Computed values

| Formula | Symmetry | System | Functional | Remark | Defect formation energy [eV] |
|---|---|---|---|---|---|
| ordered AlP₀.₂₅As₀.₇₅ | Pmn2₁, #31 | neutral P antisite on the Al site (site 2 of 4), 32-atom cell, from the pure elements | hybrid DFT (HSE06) | doubtful: it includes the strain energy of another functional's geometry | 3.24 |
| copper indium aluminum oxide (CuIn₄AlO₈) | F4̄3m, #216 | neutral O vacancy (next to 1 Cu and 3 In), 28-atom cell, from the pure elements | DFT (PBEsol) | - | 3.42 |
| RhPO5 | C2/c | neutral Rh vacancy, 28-atom cell, from the pure elements | DFT (PBEsol) | - | 7.58 |
| indium aluminum antimonide (In₂Al₅Sb₇) | I4̄m2, #119 | neutral Sb antisite on the In site, 28-atom cell, from the pure elements | r²SCAN+D3(BJ) | doubtful: it includes the strain energy of another functional's geometry | 1.88 |
| tantalum nickel sulfide (Ta₃NiS₆) | P6₃22, #182 | neutral Ni antisite on the S site, 40-atom cell, from the pure elements | SevenNet-0 (machine-learned potential) | - | 2.33 |
| Zr₄PtGa₃ intermetallic | Pmm2, #25 | neutral Ga self-interstitial, 32-atom cell, from the pure elements | PET-OMAD-S (machine-learned potential) | - | 0.93 |
| titanium palladium silicide (Ti₂PdSi₂) | C2/m, #12 | neutral Si antisite on the Pd site, 30-atom cell, from the pure elements | DFT (PBEsol) | - | 1.07 |
| Ga₆Al₂NP₇ | Cm, #8 | neutral Al self-interstitial, 48-atom cell, from the pure elements | hybrid DFT (HSE06) | doubtful: it includes the strain energy of another functional's geometry | 4.15 |
| ordered InP₀.₆₂₅As₀.₃₇₅ | P3m1, #156 | neutral In vacancy (site 6 of 8), 48-atom cell, from the pure elements | hybrid DFT (HSE06) | doubtful: it includes the strain energy of another functional's geometry | 4.94 |
| HfCu₈In₃ intermetallic | P1, #1 | neutral In vacancy (next to 12 Cu, 3 Hf and 1 In), 36-atom cell, from the pure elements | PET-OMAD-S (machine-learned potential) | - | 1.42 |
| ordered GaP₀.₂Sb₀.₈ | I4̄, #82 | neutral Ga antisite on the P site, 40-atom cell, from the pure elements | PET-OMat-S (machine-learned potential) | - | 1.41 |
| β-InSe | P63/mmc | neutral Li interstitial, 32-atom cell, Se-rich | r²SCAN+D3(BJ) | doubtful | -0.73 |
| indium gallium nitride (InGa₆N₇) | R3, #146 | neutral Ga vacancy (site 2 of 2), 28-atom cell, from the pure elements | DFT (r2SCAN) | - | 7.30 |
| bismuth vanadium oxide (Bi₄V₂O₁₁) | P1̄, #2 | neutral vanadium antisite on the Bi site (site 2 of 2), 34-atom cell, from the pure elements | DFT (LDA) | doubtful: it includes the strain energy of another functional's geometry | -1.45 |
| Ge₃Sb₂SeTe₅ | Cm, #8 | neutral Ge vacancy (site 1 of 3), 33-atom cell, from the pure elements | r²SCAN+rVV10 | - | 0.22 |
| zirconium lead telluride (Zr₅Pb₃Te) | P6₃/mcm, #193 | neutral Pb vacancy, 36-atom cell, from the pure elements | PET-OMAD-S (machine-learned potential) | - | 2.74 |
| AgCuIn₄ intermetallic | Cccm, #66 | neutral In vacancy (site 1 of 2), 36-atom cell, from the pure elements | hybrid DFT (HSE06) | doubtful: it includes the strain energy of another functional's geometry | 0.75 |
| MgB2C2 | Pnnm | neutral B vacancy, 60-atom cell, from the pure elements | DFT (PBEsol) | - | 4.71 |
| Lu2Si2O7 | P41212 | neutral O vacancy (site 3 of 4), 44-atom cell, from the pure elements | DFT (r2SCAN) | - | 6.11 |
| magnesium hafnium titanium carbide (MgHfTi₂C) | P4/mmm, #123 | neutral Hf vacancy, 30-atom cell, from the pure elements | SCAN | doubtful: it includes the strain energy of another functional's geometry | 3.69 |
| cesium lithium rhodium chloride (Cs₂LiRhCl₆) | P3̄m1, #164 | neutral interstitial O, 30-atom cell, from the pure elements | r²SCAN+D3(BJ) | - | 0.71 |
| zinc bismuth manganese oxide (ZnBi₂MnO₆) | R3, #146 | neutral interstitial H, 30-atom cell, from the pure elements | hybrid DFT (HSE06) | - | -0.44 |
| Mg₃Ga₂Si₃N₈ | P4̄, #81 | neutral Mg vacancy (site 2 of 2), 32-atom cell, from the pure elements | hybrid DFT (HSE06) | doubtful: it includes the strain energy of another functional's geometry | 6.39 |
| Sr6AgIn | C2/m | neutral Sr vacancy (13-fold site), 32-atom cell, from the pure elements | hybrid DFT (HSE06) | doubtful: it includes the strain energy of another functional's geometry | 1.58 |
| Ta₃W₄ intermetallic | I4/mmm, #139 | neutral Ta vacancy (8-fold site), 35-atom cell, Ta-rich | DFT (r2SCAN) | - | 5.24 |
| TaCuAl₆ intermetallic | P4/mmm, #123 | neutral Cu vacancy, 32-atom cell, from the pure elements | MACE-MPA-0 (machine-learned potential) | - | 1.35 |
| hafnium indium telluride (Hf₄InTe₈) | R3̄m, #166 | neutral Hf vacancy (site 2 of 2), 26-atom cell, from the pure elements | optB88-vdW | doubtful | 3.79 |
| ordered Sn₀.₂₅Ge₀.₇₅Se₀.₂₅Te₀.₇₅ | Cm, #8 | neutral Te vacancy (next to 4 Ge and 2 Sn), 48-atom cell, from the pure elements | hybrid DFT (HSE06) | - | 2.17 |
| palladium platinum cobalt germanide (PdPtCo₂Ge₂) | P4mm, #99 | neutral Co antisite on the Pt site, 24-atom cell, from the pure elements | PET-OMat-S (machine-learned potential) | - | 0.99 |
| La₄AsTe₃ | R3̄m, #166 | neutral Te vacancy (site 2 of 2), 32-atom cell, from the pure elements | PET-OMAD-S (machine-learned potential) | - | 2.94 |
| Sc₆ZnBi₂ intermetallic | P6̄2m, #189 | neutral interstitial H, 27-atom cell, from the pure elements | DFT (LDA) | doubtful: it includes the strain energy of another functional's geometry | -1.36 |
| yttrium platinum selenide (Y₇Pt₂Se₂) | Imm2, #44 | neutral Pt vacancy, 33-atom cell, from the pure elements | OFR2 | doubtful: it includes the strain energy of another functional's geometry | 3.68 |